Computed values

We ran DFT-HSE06 on Ba1 Ir2 U1 [R-3m, no. 166] and found that its ΔH_f is -0.51 eV atom⁻¹. We ran HSE06+D3 on Cl3 Ni1 Tl1 [Pm-3m, no. 221] and found that its theoretical band gap is 3.11 eV. When Sr4OsO6Cl [P-1] is calculated with r2SCAN+rVV10, the magnetic moment per atom is 0.00 Bohr magnetons per atom. We ran DFT-r2SCAN on Be1 N2 Ti1 [P3m1, no. 156] and found that its crystallographic density D_x is 3.99 g/cm^3 and its E_coh is 5.94 eV atom⁻¹. When Cl3 Cs1 Li2 [P-4m2, no. 115] is calculated with DFT-HSE06, the theoretical band gap is 6.99 eV. We ran DFT (LDA) on LiOCN [R3m] (compare: mixture) and found that its volume in the local-density approximation is 9.94 A^3/atom and its LDA formation energy is -1.141 eV atom⁻¹. We ran DFT-r2SCAN on Al3 Cu1 Mn4 [I4/mmm, no. 139] and found that its magnetic moment per atom is 1.52 Bohr magnetons per atom. We ran DFT-HSE06 on Ba2 F6 Mg1 [Fm-3m, no. 225] and found that its volume per atom is 15.0 A^3/atom. When 24R-SiC [R3m] is calculated with DFT-PBE, the magnetic moment per atom is 0.00 Bohr magnetons per atom. When Au3 Bi2 Cs1 Na2 [P-3m1, no. 164] is calculated with r2SCAN+rVV10, the bulk elastic modulus is 24 GPa. When Lu2 O5 Ti1 [C2/c, no. 15] is calculated with DFT-HSE06, the theoretical band gap is 4.67 eV. When F2 Ni1 O3 Pr2 [Cccm, no. 66] is calculated with r2SCAN+U, the volume per atom is 13.0 A^3/atom. When Cr1 H1 Li3 O5 [R3m, no. 160] is calculated with r2SCAN+rVV10, the volume per atom is 12.7 A^3/atom. When B2 O6 Ti1 Tl2 [R-3m, no. 166] is calculated with r2SCAN+rVV10, the magnetic moment per atom is 0.00 Bohr magnetons per atom. We ran DFT-r2SCAN on MgCuAs [Pmmn] and found that its crystallographic density D_x is 5.23 g/cm^3, its formation energy with respect to competing phases is 125 meV per atom, its E_coh is 3.15 eV atom⁻¹ and its DOS at E_F is 0.42 per eV per atom. When Mn1 O4 Ti1 [C2/m, no. 12] is calculated with r2SCAN+U, the volume per atom is 12.1 A^3/atom. We ran DFT-r2SCAN on Ba3 Cr1 Te5 [P63/mcm, no. 193] and found that its maximum local magnetic moment is 3.25 μB, its J_s is 0.00 T, its spin polarization ratio at the Fermi energy (absolute value) is 0.0 % and its E(lowest non-FM order) − E(FM) is -43 meV per magnetic atom. When Al1 O3 Sc1 [R-3, no. 148] is calculated with DFT-PBE, the ΔH_f is -3.20 eV atom⁻¹. We ran DFT-r2SCAN on Ca2 Na1 O9 Ru3 [P-3c1, no. 165] and found that its volume per atom is 11.3 A^3/atom. We ran r2SCAN+U on Co1 Fe1 Mn1 O4 [C2/c, no. 15] and found that its volume per atom is 10.6 A^3/atom. We ran r2SCAN+U on Cd1 F4 V1 [P21/c, no. 14] (remark: the magnetic order is undecided) and found that its maximum local magnetic moment is 2.27 μB, its J_s is 0.46 T and its E(lowest non-FM order) − E(FM) is 0.0 meV per magnetic atom. We ran r2SCAN+rVV10 on Bi1 Ca1 Na1 [P63/mmc, no. 194] and found that its magnetic moment per atom is 0.00 Bohr magnetons per atom. When Hf2 Os1 Pt1 Sb2 [I-42d, no. 122] is calculated with DFT-HSE06, the theoretical band gap is 1.46 eV. We ran DFT-r2SCAN on B6 Co2 La3 Os6 [Fmmm, no. 69] and found that its ΔH_f is -0.34 eV atom⁻¹.